Calculated properties

1. the reaction PF2* → PF* + F* on Ni/Si-terminated NiSi(111): r2SCAN+rVV10//rev-vdW-DF2 (remark: not checked against measurements) surface reaction energy ΔE, each adsorbate in its own cell -1.57 eV
2. amorphous HfO2 with 6.7 OH per nm², reaction [C4H9S]* + MoCl5 → Cl* + [C4H9S]MoCl4 at a full inhibitor layer of butanethiol (bound by BuSH + OH* → C4H9S* + H2O; 3.3 per nm²), 1.19 nm² cell, gas at 10 Pa: transition-state theory on optB88-vdW//r2SCAN+rVV10 (remark: not checked against measurements; an unconfirmed saddle; one patch of a glass that a learned potential made; with estimated vibrations) activation energy of the reaction from the adsorbed state, from the local Arrhenius slope at 400 °C 0.49 eV, log10(k/s⁻¹) from the adsorbed state at 400 °C 9.6, log10 of the reaction probability per impingement at T = 400 °C 0.0
3. palladosilicide (Pd2Si), monocrystalline, zero surface specularity, mean over crystallographic orientations: PBEsol + a Boltzmann size-effect model (remark: not checked against measurements; its bulk resistivity comes from a calculation that missed its lab check) resistivity at 295 K for a film thickness of 5 nm 39.5 μΩ-cm, resistivity at 295 K for a film thickness of 10 nm 30.2 μΩ-cm, resistivity at 295 K for a film thickness of 20 nm 25.2 μΩ-cm, resistivity at 295 K for a film thickness of 50 nm 22.3 μΩ-cm
4. (101) face of alpha-cristobalite SiO2 carrying 4.9 hydroxyls per square nanometre as single silanols, C atom (in C6H16MoN3; bonded to 3 H and N; one of 2 alike) of the adsorbed product of the step O-Mo(NtBu)2(NMe2)* → O-Mo(NtBu)(NMe2)(NH)* + Me2C=CH2 (earlier: Mo(NtBu)2(NMe2)2 binds at O-H and loses NMe2 as HNMe2), coverage 0.61 × 10¹⁴ cm⁻²: r2SCAN ΔSCF on r2SCAN+rVV10 geometries (remark: its lab check passed, but had no case like this; the product may have lower forms) C 1s core-level binding energy (CLBE, from the surface's pre-adsorption vacuum level, aligned to one measured peak) 291.36 eV
5. reaction Ir(EtCp)(chd)(g) + 29/2 O2(g) → Ir(s) + 13 CO2(g) + 11/2 H2(g) + 3 H2O(g), chd: 1,3-cyclohexadiene: r2SCAN+rVV10//rev-vdW-DF2 (remark: this method missed its lab check, putting depositions too far uphill) ΔE_rxn (electronic) -57.71 eV, free energy change of the reaction at 200 °C, 1 bar of each gas -61.68 eV, free energy change of the reaction at 300 °C, 1 bar of each gas -62.38 eV, free energy change of the reaction at 400 °C, 1 bar of each gas -63.10 eV
6. Ru(0001) surface with a 1/4 ML p(2×2) oxygen adlayer in hcp hollow sites, C atom (bonded to 2 H and 2 C) of intact adsorbed (2,4-dimethylpentadienyl)(ethylcyclopentadienyl)ruthenium, coverage 0.99 × 10¹⁴ cm⁻²: PBEsol ΔSCF on r2SCAN+rVV10 geometries (remark: not checked against measurements; the hole is probably overscreened in this small cell) core-level C 1s binding-energy shift (relative to C bonded to 2 H and 2 C in gaseous Ru(EtCp)(dmpd), after adding the adsorbate-free surface's work function) -0.01 eV
7. amorphous In-Ga-Zn-O (In:Ga:Zn = 4:1:1), O atom (bonded to 2 In and 1 Ga; to 2 In and 2 Ga without the defect; 2.51 Å from the defect) at an O vacancy holding one H (charge -1; as H on metal; the missing O was bonded to 2 In and 1 Ga; nearest metals In at 1.7 Å, In at 1.8 Å, In at 2.1 Å, In at 3.0 Å and In at 3.6 Å): DFT (r2SCAN) (remark: such values missed their lab check; a learned potential made the glass; it may ionize in a larger cell; metals trap two of the electrons, and in HSE06 such forms are almost never as stable as charge +1) NQCC C_Q for ¹⁷O 4.54 MHz, asymmetry parameter of the nuclear quadrupole interaction 0.15
8. underdense amorphous InGaZnO4 of density 4.75 g/cm³, O atom (bonded to 1 Ga and 2 Zn; 3.71 Å from the defect) at interstitial H (charge +1; as a hydroxyl; nearest metals Ga at 2.4 Å, Zn at 2.5 Å, Zn at 2.7 Å, Zn at 2.7 Å and Zn at 3.2 Å): LAK on r2SCAN geometries (remark: such values missed their lab check; a learned potential made the glass) NQCC C_Q for ¹⁷O 5.07 MHz
9. reaction MoO2(acac)2* + O* → MoO2(acac)* + CH3C(O)2CHC(CH3)O* on Mo(111), acac: acetylacetonate: harmonic transition-state theory on optB88-vdW//rev-vdW-DF2 (remark: the same calculation in rev-vdW-DF2 missed its lab check on barriers; the saddle is only one stage's, and another may be higher; the barrier may be too low, as DFT didn't follow the whole path; DFT didn't follow the whole path) log10 of the forward rate constant in s⁻¹ at 200 °C, per site at unit coverages -0.6, log10 of the forward rate constant in s⁻¹ at 300 °C, per site at unit coverages 1.7, log10 of the forward rate constant in s⁻¹ at 400 °C, per site at unit coverages 3.3, log10 kb (s⁻¹ per site, unit coverages) at 300 °C -1.4
10. gaseous ReOCl⁺, quartet, cation of: chlorooxorhenium: ωB97M-V//ωB97X-D3(BJ) (remark: the doublet is spin-contaminated, so the true gap may differ much) doublet-state electronic energy with respect to the quartet state 0.31 eV
11. Ru(CH3NC(CH3)NCH2) adsorbed at the (100) face of RuAl with Al termination: rev-vdW-DF2 nearest surface Al distance from adsorbate Ru 2.44 Å, nearest-neighbor distance from adsorbate Ru to surface Ru 2.83 Å, nearest surface Al distance from adsorbate N 1.96 Å, adsorbate Ru–C bond length 2.07 Å, r_max(C–N), adsorbate-internal bonds 1.46 Å, d_C–C of the adsorbed species 1.51 Å
12. gaseous BH3: ωB97X-D3(BJ) dipole moment μ 0.00 D
13. gaseous BiCl2, name: bismuth dichloride: CCSD(T)//ωB97X-D3(BJ) (remark: not checked against measurements) IP_vert 8.33 eV, adiabatic ionization potential 8.31 eV, vertical electron affinity (VEA) 1.96 eV, EA (adiabatic) 2.41 eV, anion vertical electron detachment energy (VEDE) 3.45 eV
14. pseudomorphic Ni overlayer on clean TiN(100): RPBE (remark: the same calculation in r2SCAN+rVV10 missed its lab check on wetting) ΔEf (ML 1) per atom vs. unstrained bulk metal, negative for wetting 1.07 eV, energy change per atom on transferring metal from its unstrained bulk to monolayer 2 -0.04 eV, energy change per atom on transferring metal from its unstrained bulk to monolayer 3 0.00 eV, difference in surface energy between the 1 ML-covered and clean substrate, film atoms referenced to the bulk metal 1.92 J/m2, monolayer binding energy per adatom, relative to atoms in vacuum, for the first ML (> 0 if bound) 3.06 eV
15. gas-phase dissociative electron attachment e⁻ + ZnH(OtBu) → Zn(OtBu) + H⁻: ωB97M-V//ωB97X-D3(BJ) (remark: not checked against measurements) thermodynamic threshold energy at 0 K 2.73 eV
16. clean Si(100)-p(2×2) with buckled dimers, surface Si atom (bonded to 3 Si, and to Nb of the adsorbate; 0.3 Å below the adsorbate-free surface's top heavy atom; one of 2 alike) beside reacted NbCl5 (split into Cl2Nb (on Si) and 3 × Cl (on Si)), coverage 0.85 × 10¹⁴ cm⁻²: PBEsol ΔSCF on r2SCAN+rVV10 geometries (remark: its lab check passed, but had no case like this; other products may be lower) Si 2p3/2 core-level binding energy (CLBE, from the surface's pre-adsorption vacuum level, aligned to one measured peak) 104.01 eV, Si 2p3/2 binding energy shift relative to the substrate peak -0.33 eV
17. Pd at the coincidence interface of Cu(111) with cubic (3C) SiC(111) terminated by Si, lowest-energy site, one solute atom per 0.72 nm², 13:9 surface unit cell match, twist angle 13.9°, SiC strain -1.4% and -1.4%: DFT (r2SCAN) (remark: an idealized interface, with no sites tried inside the SiC) distance between the palladium solute and its closest silicon neighbor 2.33 Å, distance between the palladium solute and its closest copper neighbor 2.56 Å, Pd solute charge from Bader analysis -0.76 e, Hirshfeld spin moment of the Pd solute 0.00 Bohr magnetons, V_Vor(Pd solute) 12.6 Å^3
18. Ag_6/ZnO(10-10) (wurtzite, bare surface), adsorbed without reacting with the surface: r2SCAN+rVV10 (remark: this method missed its lab check) energy of the heaped or upright form less the flat-lying form 0.11 eV
19. perovskite-structured CaHfO3, single-domain (111) film, +2% epitaxial strain, P21/c phase, pseudocubic setting a ≤ b ≤ c, T = 0 K, fixed strain: r2SCAN+rVV10 with PBEsol's Born charges and ε∞ (remark: not checked against measurements) relative permittivity normal to the film between −1 and +1 MV/cm 29.5, through-thickness polarization induced by a 1 MV/cm field 2.52 μC/cm², stored energy density U (E = 1 MV/cm, out of plane) 1.27 J/cm³
20. wurtzite GaN, F on the N site (FN), charge +1, spin 1/2, about Cs symmetry, nucleus: N with 4 Ga at 1.90 to 1.98 Å, 3.29 Å from the atom with the most spin: hybrid DFT (HSE06) (remark: this charge is never the stable one) a_iso(¹⁴N) 5.28 MHz, dipolar hyperfine coupling T of ¹⁴N (A∥ = A_iso + 2T) 0.62 MHz, ¹⁴N NQCC 0.46 MHz, nuclear quadrupole coupling asymmetry η 0.78, spin-up minus spin-down electron count in the atom's Voronoi cell 0.015 electrons, spin-up minus spin-down s occupation in the atom's PAW sphere 0.002 electrons
21. intermediate of the gas-phase oxidative addition Rh(C2H4)Cp + H2 → RhH2(C2H4)Cp, singlet state, after bond formation but before bond cleavage: ωB97X-D3(BJ) length of the H-H bond cleaved in the reaction 1.00 Å, MBO(H–H), bond broken by the reaction 0.49, d(Rh–H) for the bond formed by the reaction 1.62 Å, rhodium-hydrogen bond order from Mayer analysis for the bond that the reaction forms 0.48
22. gas-phase dissociative electron attachment e⁻ + SiF2(NMe2) → SiF2⁻ + NMe2: PBE0-D3(BJ)//ωB97X-D3(BJ) (remark: not checked against measurements) thermodynamic threshold energy at 0 K 1.67 eV
23. D011 Al3Ni, monocrystalline with (010) top facet, current flow in the plane of that facet and normal to [001], zero surface specularity: r2SCAN + a Boltzmann size-effect model (remark: not checked against measurements; its bulk resistivity comes from a calculation that missed its lab check) resistivity at 295 K for a film thickness of 5 nm 33.6 μΩ-cm, resistivity at 295 K for a film thickness of 10 nm 24.2 μΩ-cm, resistivity at 295 K for a film thickness of 20 nm 19.1 μΩ-cm
24. polar orthorhombic Hf0.5Zr0.5O2 (S.G. 29, Pca21), 1.56% O site vacancies, uncompensated, zero external stress, random alloy modelled by one Hf16Zr16O63 SQS: hybrid DFT (HSE06) (remark: not checked against measurements) tr(ε^S)/3 (static, relative) 22.6, mean high-frequency relative permittivity 4.72, clamped static relative permittivity along a (long axis) 19.7, ε22(0), electronic plus ionic, at fixed strain 24.4, εc at fixed strain (static, polar axis) 23.8
25. reaction Co(Me-amd)2* → Co(Me-amd)* + Me-amd* on Si-terminated CoSi2(111), Me-amd: N,N'-dimethylacetamidinate: harmonic transition-state theory on rev-vdW-DF2 (remark: this method missed its lab check on barriers; no saddle, as the path falls straight to the products) log₁₀ of the forward rate constant kf (s⁻¹) at 200 °C 11.2, log₁₀ of the forward rate constant kf (s⁻¹) at 300 °C 11.4, log₁₀ of the forward rate constant kf (s⁻¹) at 400 °C 11.4, log10 kb (s⁻¹ per site, unit coverages) at 300 °C 1.9, log10 of the reactive sticking probability at 300 °C 0.0
26. amorphous In-Ga-Zn oxide (In:Ga:Zn = 1:3:2), Ga atom (bonded to 4 O; 3.93 Å from the defect) at an O vacancy (charge 0; the missing O was bonded to 1 In, 1 Ga and 1 Zn; nearest metals Zn at 1.7 Å, In at 2.0 Å, Ga at 2.6 Å, Zn at 3.2 Å and Ga at 3.6 Å): HSE06 on r2SCAN geometries (remark: such values missed their lab check; a learned potential made the glass) gallium-71 quadrupolar coupling C_Q 10.2 MHz
27. CoSi in P213, No. 198, Si_Co antisite paired with an Co interstitial, lowest-energy configuration found: r2SCAN + dilute-defect thermodynamics with r2SCAN vibrations (remark: not checked against measurements; the vibrations' electronic state is unsure) log₁₀ of the thermal-equilibrium defect concentration per lattice site at 400 °C at exact stoichiometry -43.8, log10 of the equilibrium defect concentration per lattice site at 400 °C with 0.2 at.% excess Co -46.5, log10 of the equilibrium defect concentration per lattice site at 400 °C with 0.2 at.% excess Si -38.5
28. gas-phase reaction Nb((CH3)3CN)(N(CH3)2)3 → NbH((CH3)3CN)(N(CH3)2)2 + CH3NCH2: CCSD(T)//PBE0-D3(BJ) (remark: the same calculation in ωB97M-V missed its lab check on main-group barriers; the saddle lies below the separated products) ΔH‡(298 K), single step 168.7 kJ/mol
29. gas-phase dissociation TaCl4(dmae) → TaCl3(dmae) + Cl, dmae: 2-dimethylaminoethoxo: ωB97M-V//ωB97X-D3(BJ) (remark: not checked against measurements) energy required to break the bond at T = 0 K 3.81 eV
30. reaction Al(C2H5)3* → Al(C2H5)2* + C2H5* on Al/Ni-terminated NiAl(110) precovered with 6.4 Cl per nm², 0.94 nm² surface supercell: r2SCAN+rVV10//rev-vdW-DF2 (remark: the same calculation in rev-vdW-DF2 missed its lab check on clean surfaces' barriers; the layer rearranges into a higher form than its reference, and a lower one may exist; it may split as it lands; the search may have missed a lower arrangement of the layer) intrinsic activation energy of the surface step, from the adsorbed reactant 0.05 eV
31. Mo_4 on NH-terminated TiN(111), NH filling every site of the next N layer, most stable three-dimensional or standing geometry: r2SCAN+rVV10 (remark: an idealized termination) shortest intracluster Mo–Mo distance 2.41 Å, d_min(N_surf) 2.03 Å, Q_Bader of the cluster 2.35 e, Σm_Hirshfeld over the cluster atoms (spin only) 0.0 Bohr magnetons, metal–support adhesion energy of the whole cluster, with the free cluster held in its adsorbed shape (positive if bound) 7.96 eV
32. a-In-Zn-O (cation ratio In:Zn = 5:1), O atom (bonded to 3 In; to 3 In and 1 Zn without the defect; 2.67 Å from the defect) at interstitial H (charge -1; as H on metal; nearest metals In at 1.9 Å, In at 2.0 Å, In at 2.7 Å, In at 2.9 Å and In at 3.4 Å): HSE06 on r2SCAN geometries (remark: such values missed their lab check; a learned potential made the glass; usually not the lowest form at this charge; includes a lasting rearrangement of the glass; the sign means little, as η is near 1) NQCC C_Q for ¹⁷O 4.37 MHz